Compound  Space group  Functional  Excess enthalpy over a mechanical mixture of P21/m TeAsI and P21/m TeSbI [meV atom⁻¹]
Te2SbAsI2  Pm  r2SCAN+D4+SOC  6.206